First-principles data

HSE06+D3(BJ) predicts that a neutral S vacancy (V_S) (site 2 of 4) in MoNb2S8Ta (Pmm2, no. 25) (24-site supercell) has a D(E) averaged from about 0.4 eV below to about 0.4 eV above E_F of 0.301 states/eV per atom.
PET-OMat-S (machine-learned potential) predicts that a neutral N vacancy (Vac_N) (next to 6 Zr) in HfN5V2Zr2 (R-3m, no. 166) (40-atom cell, μ_i = μ_i(pure element)) has a formation energy E_f of 3.40 eV.
TASK predicts that Cu6InSn (P-6m2) has a D(E) averaged from about 0.4 eV below to about 0.4 eV above E_F of 0.260 states/eV per atom.
r2SCAN+D3(BJ) gives a neutral In vacancy (V_In) (site 5 of 7) in ordered In0.875Ga0.125Se0.875S0.125 (Pm, no. 6) (32-site supercell) a mean outward NN displacement Δr around the defect of -0.515 Å and a largest displacement of a host atom of 1.173 Å.
DFT (LDA) predicts that the (110) Mn2Ni4Zn3 surface (C2/m, no. 12) (9.9 Å thin film) has a vacuum work function of 3.98 eV.
DFT (PBEsol) gives the (100) surface of HgTl4S2 (P-1) (11.6 Å film) an ionization energy of 4.43 eV.
DFT (r2SCAN) predicts that a neutral Se vacancy (site 3 of 3) in Ba2Se3S (P1) (36-atom cell, from the pure elements) has a formation energy E_f of 0.92 eV.
DFT (r2SCAN) gives antifluorite CMg2 a V/N of 13.3 A^3/atom.
DFT (r2SCAN) gives the neutral O interstitial (O_i) in ordered MgRh2Sn0.5Ge0.5 (P4/mmm, no. 123) (32-site supercell) a D(E) averaged from about 0.4 eV below to about 0.4 eV above E_F of 0.320 states/eV per atom.
PET-OMat-S (machine-learned potential) predicts that LaPtSi2 (Cmcm, no. 63) has a formation enthalpy of -1.05 eV atom⁻¹.
MN15-L predicts that Bi on the Sb site (Bi_Sb) in ordered Cs0.5Na0.5CdSb (P-3m1, no. 164) (1 of 8 replaced) has a D(E) averaged from about 0.4 eV below to about 0.4 eV above E_F of 0.122 states/eV per atom.
rev-vdW-DF2 gives TaW3S2Se6 (P-6m2) a D(E) averaged from about 0.4 eV below to about 0.4 eV above E_F of 0.181 states/eV per atom.
hybrid DFT (HSE06) predicts that the (100) surface of ScZr2Co (Pnma) (9.2 Å film) has a vacuum work function of 3.46 eV.
r2SCAN+rVV10 predicts that the (110) surface of Ru2Co3Al5 (P4/mmm) (8.2 Å film) has a specific surface energy of 2.69 J/m^2.
r2SCAN+rVV10 gives Pt5WZn4 (P4/mmm, no. 123) a formation enthalpy of -0.53 eV atom⁻¹.
r2SCAN+SOC gives the (100) surface of SrMgAg (P4/nmm) (11.3 Å film) (remark: doubtful: it includes the strain energy of another functional's geometry) a specific surface energy of 0.65 J/m^2.